DFT results

Q: What does HSE06 hybrid DFT give for Cu5SbTe2 [I4/mmm] (remark: doubtful: it includes the strain energy of another functional's geometry)?
A: The ΔE_f is -0.08 eV/atom.

Q: What does GGA-PBEsol give for Y2Si3N6 [C2/m]?
A: The bulk modulus B_0 is 145 GPa.

Task: estimate the r2SCAN meta-GGA result for Al5PSb4 [Imm2].
Answer: softest optical mode frequency at q = 0 (negative if unstable) 59.28 cm^-1, average κ_L at room temperature 28.54 W/(m K) and mean κ_lat of the monoisotopic crystal at room temperature 29.13 W/(m K)

Task: estimate the HSE06 hybrid DFT result for Al2Ta [P6/mmm, no. 191] (on the lattice of ZrAl2) (remark: without LO-TO splitting).
Answer: highest optical phonon frequency at Γ 388 cm^-1

Q: What does MS0 give for RbK3Na4S4 [I4mm] (remark: doubtful)?
A: The harmonic average of the effective mass of holes over crystal directions is 1.677 mₑ.

Task: estimate the mBEEF result for Cd2Si2PSb3 [C2].
Answer: ΔE_f -0.02 eV/atom

Task: estimate the GGA-PBEsol result for Ag2In [Fd-3m, no. 227].
Answer: ΔE_f 0.02 eV/atom

Task: estimate the MS2 result for Ga3Ru2Sr [P6/mmm, no. 191] (on the lattice of CaRu2Ga3).
Answer: electronic DOS in a window of about ±0.2 eV centered on the Fermi energy 0.776 states/eV per atom

Q: What does WC give for Au2S4SiZn [I-42m, no. 121]?
A: The calculated lowest direct band-gap energy E_dir is 0.277 eV.

Task: estimate the PET-OMat-S (machine-learned potential) result for HfO6Pt2 [P-31m, no. 162] (remark: without LO-TO splitting).
Answer: highest optical phonon frequency at Γ 720 cm^-1

Task: estimate the GW (G0W0@HSE06) result for Ag2MgS3SeSn [Cm, no. 8].
Answer: calculated lowest direct band-gap energy E_dir 1.833 eV

Q: What does GGA-PBEsol give for AlCaGaZn2 [Imm2, no. 44] (on the lattice of LaZn2GaAl)?
A: The resistivity ρ at 300 K is 11.7 μΩ·cm.